First-principles data

Q: What does r2SCAN+rVV10 with HSE06 band edges give for a Pb_Zn center in MgSe2Zn (space group P-4m2, No. 115) (atomically ordered alloy)?
A: The zero-phonon transition energy for electron capture by the q = +1 defect is 1.91 eV, the E_rel (e⁻ capture at q = +1) is 0.33 eV, the avg. phonon energy (e⁻ capture at q = +1) is 27 meV, the lower limit of the Huang-Rhys parameter for electron capture at q = +1 is 12.0, the classical barrier for nonradiative electron capture in the +1 charge state is 1.91 eV and the emission linewidth at room temperature for electron capture by the +1 charge state is 0.32 eV.

Task: estimate the r²SCAN result for an added bromine atom in amorphous Ti35Si22N43 (in one cell, at the highest saddle of the easiest endless path, with nearby atoms Ti 2.40, Ti 2.42, Ti 2.44, N 2.57, Ti 2.59, N 2.71, Ti 2.74 Å away) (remark: a learned potential made the glass).
Answer: Bader charge on Br -0.65 e, partial atomic volume Ω_Br (rough estimate) 25.8 Å³, change in total magnetic moment of the supercell when Br is added -2.04 μB and max. host atom displacement (Ti moves most) 1.21 Å

Q: What does HSE06 give for Al on Si's site next to As on Si's site in α-quartz SiO2 (space group P3221) (net spin 1 μB at charge -1 and 0 μB at charge -2) (remark: one charge is never the lowest (negative U); the pair isn't bound at some charges; such energies were too low in their lab check)?
A: The photon energy of vertical emission on electron capture at charge -1, if radiative is 0.55 eV, the vertical optical transition energy for electron ionization at q = -2 is 4.03 eV, the vertical transition energy for radiative hole capture, initial charge state -2 is 3.80 eV and the vertical photoionization energy for hole emission from charge state -1 is 7.27 eV.

Q: What does DD-PBE0 on HSE06 geometries give for the Ga_Si-F_C associate in 4H-silicon carbide (4H polytype, charge +1, spin 1/2, on the hexagonal site of Si and the quasi-cubic site of C, about C1 symmetry, nucleus: C with 4 Si at 1.88 to 1.89 Å, 4.59 Å from the atom with the most spin) (remark: this charge is never the stable one)?
A: The carbon-13 contact hyperfine coupling is 15.9 MHz, the dipolar ¹³C hyperfine coupling constant T (A∥ = a_iso + 2T) is 1.31 MHz and the net spin within the atom's Voronoi cell is 0.014 electrons.

Task: estimate the HISS result for N replacing O near the interface of an amorphous HfO2 layer on amorphous InGaZn4O7 (1.9 Å from interface 2 in a-InGaZn4O7, coordinated by 1 Ga, 1 In and 2 Zn) (remark: one site in one model; one charge is only metastable; the glass itself may hold the carrier; includes a wider rearrangement of the stack; not converged with the cell's size; the same calculation in HSE06 missed its lab check).
Answer: E(+3/+2) − EV, with EV of amorphous InGaZn4O7 3.63 eV

Q: What does r²SCAN give for aluminum interfacial diffusion at the coincidence-lattice interface of Mo(110) against Ti-terminated TiN(111) (14:13 lattice match, 0.8° rotation, strains of 0.2% and -2.7% in TiN) (remark: this method missed its lab check; an idealized interface)?
A: The activation energy for diffusion along [-111] (including any defect formation energy) is 4.18 eV and the activation energy for diffusion along [1-12] (including any defect formation energy) is 4.18 eV.

Q: What does HSE06 ΔSCF on r2SCAN+rVV10 geometries give for a Si atom (in Cl2HSi; bonded to H and 2 Cl, and to O of the surface) of reacted SiHCl3 (split into Cl2HSi (on O and Ti) and Cl (on Ti)) on clean anatase TiO2(101) (adsorption density 0.86 nm⁻²) (remark: not checked against measurements; other products may be lower)?
A: The Si 2p3/2 core-level shift relative to Si bonded to H and 3 Cl in gas-phase SiHCl3 is -1.28 eV.

Q: What does RPBE give for Si dangling-bond defect of the Si_2O≡Si type near the interface of HfO2 on Si(001) (0.4 Å into the Si from interface 1, the upper (001) face of Si against HfO2, total charge 0, reaction: Si-H + NH3 → Si-NH2 + H2) (remark: one path at one site in one model; the products have a lower arrangement; not checked against measurements)?
A: The final-state energy relative to the isolated neutral passivated site and gas-phase NH3 is 1.02 eV.

Q: What does r2SCAN-D4/SMD//B3LYP-D4 with 12 explicit outer waters give for the aqueous equilibrium [TeO(C2O4)(OH)3]⁻ + C2H2O4 ⇌ [TeO(C2HO4)2(OH)3]⁻ (ligand, in any protonation state: oxalate) (remark: not checked against measurements, and ωB97M-V/SMD's mean absolute error on binding constants is 2.5 log units)?
A: The common logarithm of the reaction equilibrium constant at 25 °C is -7.3.

Q: What does DD-PBE0 on HSE06 geometries give for the Y_Zr-Sc_Hf associate in HfZrO4 (HZO) (space group Pc, No. 7) (polar orthorhombic phase, Hf and Zr in alternate (001) planes, charge -1, spin 1/2, about C1 symmetry, nucleus: Y with 8 O at 2.15 to 3.07 Å, part of the defect, 2.37 Å from the atom with the most spin) (remark: this charge is never the stable one)?
A: The net spin within the atom's Voronoi cell is -0.003 electrons.

Task: estimate the ωB97M-V/SMD//B3LYP-D4 with no outer waters result for the aqueous conversion of [Mn(C6H6O7)(H2O)3] (octahedral, sextet, ligand bound by 1 alcohol OH and 2 carboxyl O, protonated at carboxyl O and coordinated alcohol O) to [Mn(C6H6O7)(H2O)5] (octahedral, sextet, ligand bound by 1 carboxyl O, protonated at alcohol O and carboxyl O) (balanced by liquid water; ligand, in any protonation state: citrate) (remark: not checked against measurements).
Answer: ΔG° at 25 °C 15.7 kJ mol⁻¹

Q: What does r2SCAN+rVV10 give for a Co atom (bonded to H and 4 C, and to 3 Rh of the surface) of intact adsorbed CoCp2 on uncovered (111) face of rhodium (adsorption density 1.01 nm⁻²) (remark: partly dissociated, with a bond stretched by over 18%; includes a rearrangement of the slab)?
A: The interatomic distance between bonded Co and H atoms is 1.85 Å, the smallest bond length d(Co–C) is 2.00 Å, the largest bond length d(Co–C) is 2.27 Å, the min. Co-Rh bond length (to surface) is 2.39 Å, the longest Co–Rh bond length to the surface is 2.54 Å and the height h above the top non-H atom of the adsorbate-free slab is 2.0 Å.